Calculated properties

uncovered (111) face of CoSi2 with a terminal silicon–cobalt–silicon trilayer, Ti atom (bonded to 4 I, and to Co and 3 Si of the surface) of intact adsorbed TiI4, coverage 0.91 per nm² by PBEsol ΔSCF on r²SCAN+rVV10 geometries (remark: its lab check passed, but had no case like this; partly dissociated, with a bond stretched by over 18%; its calibration, in a metal, may not carry over; at best metastable, as a reacted form is lower; less sure for a transition metal in a compound) => Ti 2p3/2 BE (vs. E_F, one-point calibration to experiment) 454.77 eV
bare TiN(100), surface Ti atom (bonded to 5 N, and to Br of the adsorbate; 0.1 Å below the adsorbate-free surface's top heavy atom; one of 3 alike) beside reacted SiBr4 (split into Br3Si (on Ti) and Br (on Ti)), coverage 0.86 per nm² by PBEsol ΔSCF on r²SCAN+rVV10 geometries (remark: its lab check passed, but had no case like this; its calibration, in a metal, may not carry over; other products may be lower) => Ti 2p3/2 BE (vs. E_F, one-point calibration to experiment) 454.94 eV
TiO2(110) (rutile, clean surface), surface Ti atom (bonded to 4 O, and to 2 F of the adsorbate; 1.2 Å below the adsorbate-free surface's top heavy atom; Ti-O 1.82 to 2.00 Å, Ti-adsorbate F 1.87 to 2.13 Å) beside reacted MoF6 (split into F4MoO (with O from the slab, on O and Ti) and 2 × F (on Ti)), coverage 0.87 per nm² by r²SCAN ΔSCF on r²SCAN+rVV10 geometries (remark: its lab check passed, but had no case like this; its calibration, in a metal, may not carry over; other products may be lower; less sure, as electrons probably drifted into a level that the hole pulls down; less sure for a transition metal in a compound) => Ti 2p3/2 binding energy (referenced to the vacuum level of the adsorbate-free surface, calibrated to one measured line) 464.24 eV
TiN(001)/a-Al2O3/TiN(001) stack, Ti atom (bonded to 6 N at 2.01 to 2.26 Å; bonded to the added N; in the electrode's outer plane) at N on O's site (2.1 Å into the amorphous Al2O3 from the electrode's outer plane) in a stack by LAK ΔSCF on r²SCAN geometries (remark: atoms' shifts narrowly missed their lab check; one small model of the interface; the stack has a lower, rebuilt form) => Fermi-level-referenced Ti 2p3/2 binding energy (calibrated with one measured line) 455.39 eV, Ti 2p XPS chemical shift from the mean line of the electrode interior in the defect-free stack 0.34 eV
bare (001) surface of C54-TiSi2, surface Ti atom (bonded to 8 Si, and to Cl and W of the adsorbate; level with the adsorbate-free surface's top heavy atom; one of 2 alike) beside reacted WCl5 (split into Cl4W (on Si and Ti) and Cl (on Ti)), coverage 0.64 per nm² by RPBE ΔSCF on r²SCAN+rVV10 geometries (remark: its lab check passed, but had no case like this; the thin slab distorts; the surface is metastable, as it has a lower form; its calibration, in a metal, may not carry over; other products may be lower) => Ti 2p3/2 BE (vs. E_F, one-point calibration to experiment) 454.02 eV
m-phase HfO2(010) film between TiN(001) contacts with 7.5 added oxygen atoms per square nanometer, added Ti atom (bonded to 6 O at 1.92 to 2.05 Å; 2.9 Å into the monoclinic HfO2(010) from the electrode's outer plane) at Ti on Hf's site (2.9 Å into the monoclinic HfO2(010) from the electrode's outer plane) in a stack by r²SCAN ΔSCF (remark: atoms' shifts narrowly missed their lab check; one small model of the interface; a final state screened by an electron from the metal, up to 1 eV under the poorly screened one) => Fermi-level-referenced Ti 2p3/2 binding energy (calibrated with one measured line) 456.97 eV, Ti 2p XPS chemical shift from the mean line of the electrode interior in the defect-free stack 1.83 eV
bare Ti(0001), surface Ti atom (bonded to 9 Ti, and to S of the adsorbate; 0.2 Å above the adsorbate-free surface's top heavy atom; one of 2 alike) beside reacted EtSH (split into C2H5S (on Ti) and H (on Ti)), coverage 0.84 per nm² by PBEsol ΔSCF on r²SCAN+rVV10 geometries (remark: its lab check passed, but had no case like this; other products may be lower) => Ti 2p3/2 BE (vs. E_F, one-point calibration to experiment) 453.84 eV, Ti 2p3/2 core-level shift with respect to the substrate line 0.11 eV
m-phase ZrO2(010) film between TiN(001) contacts with 5.5 added oxygen atoms per square nanometer, Ti atom (bonded to 5 N at 2.04 to 2.33 Å, 1 O at 2.12 Å and 1 Cl at 2.48 Å; bonded to the added Cl; in the electrode's outer plane) at interstitial Cl (2.3 Å into the monoclinic ZrO2(010) from the electrode's outer plane) in a stack by LAK ΔSCF on r²SCAN geometries (remark: atoms' shifts narrowly missed their lab check; one small model of the interface) => Fermi-level-referenced Ti 2p3/2 binding energy (calibrated with one measured line) 455.89 eV, Ti 2p XPS chemical shift from the mean line of the electrode interior in the defect-free stack 0.98 eV
Ir(111), with a quarter layer of O in fcc hollows (2×2), Ti atom (in I3Ti; bonded to 3 I, and to O and 2 Ir of the surface) of reacted TiI4 (split into I3Ti (on Ir and O) and I (on Ir)), coverage 0.98 per nm² by PBEsol ΔSCF on r²SCAN+rVV10 geometries (remark: its lab check passed, but had no case like this; its calibration, in a metal, may not carry over; other products may be lower; less sure for a transition metal in a compound) => Ti 2p3/2 BE (vs. E_F, one-point calibration to experiment) 454.97 eV
α-cristobalite SiO2(101) surface with 4.9 single silanol groups per nm², Ti atom (in C9H21O3Ti; bonded to 3 O, and to O of the surface) of the adsorbed product of the step O-SiMe3* + Ti(OiPr)4 → O-Ti(OiPr)3* + SiMe3(OiPr) (earlier: SiMe3(NMe2) binds at O-H and loses NMe2 as HNMe2), coverage 0.61 per nm² by PBEsol ΔSCF on r²SCAN+rVV10 geometries (remark: its lab check passed, but had no case like this; its calibration, in a metal, may not carry over; the product may have lower forms; less sure for a transition metal in a compound) => Ti 2p3/2 binding energy (referenced to the vacuum level of the adsorbate-free surface, calibrated to one measured line) 462.84 eV
Mo(110)/m-HfO2(010)/Mo(110) stack with 5.6 extra O atoms per nm², added Ti atom (bonded to 7 O at 1.92 to 2.32 Å; 3.2 Å into the monoclinic HfO2(010) from the electrode's outer plane) at Ti on Hf's site (3.2 Å into the monoclinic HfO2(010) from the electrode's outer plane) in a stack by LAK ΔSCF on r²SCAN geometries (remark: atoms' shifts narrowly missed their lab check; one small model of the interface; a final state screened by an electron from the metal, up to 1 eV under the poorly screened one; the oxide's binding energies are probably too high) => Fermi-level-referenced Ti 2p3/2 binding energy (calibrated with one measured line) 456.66 eV
hydroxylated m-ZrO2(001) at a bridging OH coverage of 7.5 nm⁻², Ti atom (in C9H21O3Ti; bonded to 3 O, and to 3 O of the surface) of the adsorbed product of the step O-H* + Ti(OiPr)4 → O-Ti(OiPr)3* + iPrOH, coverage 0.93 per nm² by r²SCAN ΔSCF on r²SCAN+rVV10 geometries (remark: its lab check passed, but had no case like this; its calibration, in a metal, may not carry over; the product may have lower forms; less sure for a transition metal in a compound) => Ti 2p3/2 binding energy (referenced to the vacuum level of the adsorbate-free surface, calibrated to one measured line) 462.49 eV